Calculated properties

Q: What does DFT (PBEsol) give for Y3PtAl3Si2 (space group P-62m)?
A: The atomic volume is 18.9 Å^3/atom.